{"formula": "single Ni adatom on bare CoSi2(111), ending in a Si-Co-Si trilayer", "xc": "transition-state theory on rev-vdW-DF2 with r2SCAN+rVV10's prefactor", "remark": "the same calculation in r2SCAN+rVV10 missed its lab check on barriers", "adatom hop rate per path along the easy diffusion direction at 25 °C [s⁻¹]": 1.8e-15, "adatom hop rate per path along the easy diffusion direction at 100 °C [s⁻¹]": 7.1e-10, "adatom hop rate per path along the easy diffusion direction at 250 °C [s⁻¹]": 0.0017, "adatom hop rate per path along the easy diffusion direction at 400 °C [s⁻¹]": 5.9}
{"formula": "single S adatom on a clean WC(0001) slab terminated by W", "xc": "transition-state theory on RPBE with r2SCAN+rVV10's prefactor", "remark": "the same calculation in r2SCAN+rVV10 missed its lab check on barriers", "adatom hop rate per path along the easy diffusion direction at 25 °C [s⁻¹]": 0.76, "adatom hop rate per path along the easy diffusion direction at 100 °C [s⁻¹]": 300, "adatom hop rate per path along the easy diffusion direction at 250 °C [s⁻¹]": 280000, "adatom hop rate per path along the easy diffusion direction at 400 °C [s⁻¹]": 1.2e+07}
{"formula": "isolated Mo adatom on Au(111) under 3% biaxial compressive strain", "xc": "transition-state theory on PBEsol with r2SCAN+rVV10's prefactor", "remark": "not checked against measurements; the adatom is metastable, as it's lower once it enters or rearranges the surface; only a scale, as the barrier is under 3 kT", "adatom hop rate per path along the easy diffusion direction at 25 °C [s⁻¹]": 2.7e+11, "adatom hop rate per path along the easy diffusion direction at 100 °C [s⁻¹]": 4e+11, "adatom hop rate per path along the easy diffusion direction at 250 °C [s⁻¹]": 6.1e+11, "adatom hop rate per path along the easy diffusion direction at 400 °C [s⁻¹]": 7.7e+11}
{"formula": "S adatom on single-layer 1T-ZrS2", "xc": "transition-state theory on HSE06//r2SCAN+rVV10 with r2SCAN+rVV10's prefactor", "remark": "the same calculation in r2SCAN+rVV10 missed its lab check on barriers", "adatom hop rate per path along the easy diffusion direction at 25 °C [s⁻¹]": 36, "adatom hop rate per path along the easy diffusion direction at 100 °C [s⁻¹]": 7300, "adatom hop rate per path along the easy diffusion direction at 250 °C [s⁻¹]": 3.1e+06, "adatom hop rate per path along the easy diffusion direction at 400 °C [s⁻¹]": 8.9e+07}
{"formula": "isolated Ta adatom on Cu(111) under 3% biaxial compressive strain", "xc": "transition-state theory on RPBE with r2SCAN+rVV10's prefactor", "remark": "not checked against measurements; only a scale, as the barrier is under 3 kT", "adatom hop rate per path along the easy diffusion direction at 25 °C [s⁻¹]": 3.2e+11, "adatom hop rate per path along the easy diffusion direction at 100 °C [s⁻¹]": 4.3e+11, "adatom hop rate per path along the easy diffusion direction at 250 °C [s⁻¹]": 6.1e+11, "adatom hop rate per path along the easy diffusion direction at 400 °C [s⁻¹]": 7.3e+11}
{"formula": "single Al adatom on Al(111) with 25% of the surface-layer atoms replaced by Ag", "xc": "transition-state theory on PBEsol with r2SCAN+rVV10's prefactor", "remark": "not checked against measurements; the added element's arrangement is assumed; only a scale, as the barrier is under 3 kT", "adatom hop rate per path along the easy diffusion direction at 400 °C [s⁻¹]": 2.6e+11}
{"formula": "isolated hydrogen adatom supported on monolayer hexagonal BN", "xc": "transition-state theory on rev-vdW-DF2", "remark": "the same calculation in r2SCAN+rVV10 missed its lab check on barriers; the prefactor is assumed, and may be tenfold off", "adatom hop rate per path along the easy diffusion direction at 25 °C [s⁻¹]": 6.8e+10, "adatom hop rate per path along the easy diffusion direction at 100 °C [s⁻¹]": 2.1e+11}
{"formula": "isolated Mo adatom on Ti(0001) under 3% biaxial tensile strain", "xc": "transition-state theory on RPBE with PBEsol's prefactor", "remark": "not checked against measurements; functionals disagree on its spin", "adatom hop rate per path along the easy diffusion direction at 25 °C [s⁻¹]": 6.1e+09, "adatom hop rate per path along the easy diffusion direction at 100 °C [s⁻¹]": 1.9e+10, "adatom hop rate per path along the easy diffusion direction at 250 °C [s⁻¹]": 7e+10}
{"formula": "isolated Au adatom on Ir(111) under 3% biaxial tensile strain", "xc": "transition-state theory on PBEsol with r2SCAN+rVV10's prefactor", "remark": "not checked against measurements", "adatom hop rate per path along the easy diffusion direction at 25 °C [s⁻¹]": 7.4e+08, "adatom hop rate per path along the easy diffusion direction at 100 °C [s⁻¹]": 3.3e+09, "adatom hop rate per path along the easy diffusion direction at 250 °C [s⁻¹]": 1.8e+10, "adatom hop rate per path along the easy diffusion direction at 400 °C [s⁻¹]": 4.7e+10}
{"formula": "F adatom on Ru(10-10)", "xc": "transition-state theory on r2SCAN+rVV10 with PBEsol's prefactor", "remark": "this method missed its lab check on barriers; the slab's magnetism may be an artefact", "adatom hop rate per path along the easy diffusion direction at 25 °C [s⁻¹]": 1.4e+10, "adatom hop rate per path along the easy diffusion direction at 100 °C [s⁻¹]": 4.6e+10, "adatom hop rate per path along the easy diffusion direction at 250 °C [s⁻¹]": 1.9e+11}
{"formula": "a single Ga adatom on monolayer 1T-PtSe2", "xc": "transition-state theory on HSE06//r2SCAN+rVV10 with r2SCAN+rVV10's prefactor", "remark": "the same calculation in r2SCAN+rVV10 missed its lab check on barriers; the program warned about an electronic state; may depend on the cell and k-mesh; only a scale, as the barrier is under 3 kT", "adatom hop rate per path along the easy diffusion direction at 400 °C [s⁻¹]": 1.7e+11}
{"formula": "a single Ir adatom on Re(0001)", "xc": "transition-state theory on r2SCAN+rVV10", "remark": "this method missed its lab check on barriers", "adatom hop rate per path along the easy diffusion direction at 25 °C [s⁻¹]": 2.9, "adatom hop rate per path along the easy diffusion direction at 100 °C [s⁻¹]": 740, "adatom hop rate per path along the easy diffusion direction at 250 °C [s⁻¹]": 410000, "adatom hop rate per path along the easy diffusion direction at 400 °C [s⁻¹]": 1.4e+07}
{"formula": "Ge adatom on Mo(211)", "xc": "transition-state theory on r2SCAN+rVV10", "remark": "this method missed its lab check on barriers; the slab's magnetism may be an artefact", "adatom hop rate per path along the easy diffusion direction at 25 °C [s⁻¹]": 6800, "adatom hop rate per path along the easy diffusion direction at 100 °C [s⁻¹]": 360000, "adatom hop rate per path along the easy diffusion direction at 250 °C [s⁻¹]": 3.4e+07, "adatom hop rate per path along the easy diffusion direction at 400 °C [s⁻¹]": 4.1e+08}
{"formula": "a single Cr adatom on Pd(111)", "xc": "transition-state theory on r2SCAN+rVV10 with PBEsol's prefactor", "remark": "this method missed its lab check on barriers; the slab's magnetism may be an artefact; only a scale, as the barrier is under 3 kT", "adatom hop rate per path along the easy diffusion direction at 100 °C [s⁻¹]": 1.9e+11, "adatom hop rate per path along the easy diffusion direction at 250 °C [s⁻¹]": 3.9e+11, "adatom hop rate per path along the easy diffusion direction at 400 °C [s⁻¹]": 5.7e+11}
{"formula": "a single V adatom on monolayer WS2", "xc": "transition-state theory on rev-vdW-DF2 with r2SCAN+rVV10's prefactor", "remark": "the same calculation in r2SCAN+rVV10 missed its lab check on barriers; a closer site of lower spin may have been missed", "adatom hop rate per path along the easy diffusion direction at 25 °C [s⁻¹]": 54, "adatom hop rate per path along the easy diffusion direction at 100 °C [s⁻¹]": 9800, "adatom hop rate per path along the easy diffusion direction at 250 °C [s⁻¹]": 3.8e+06, "adatom hop rate per path along the easy diffusion direction at 400 °C [s⁻¹]": 1e+08}
{"formula": "a single Ti adatom on bare RuAl(110)", "xc": "transition-state theory on r2SCAN+rVV10 with rev-vdW-DF2's prefactor", "remark": "this method missed its lab check on barriers; the program warned about an electronic state; the slab's magnetism may be an artefact", "adatom hop rate per path along the easy diffusion direction at 25 °C [s⁻¹]": 1.2e-06, "adatom hop rate per path along the easy diffusion direction at 100 °C [s⁻¹]": 0.0090, "adatom hop rate per path along the easy diffusion direction at 250 °C [s⁻¹]": 230, "adatom hop rate per path along the easy diffusion direction at 400 °C [s⁻¹]": 64000}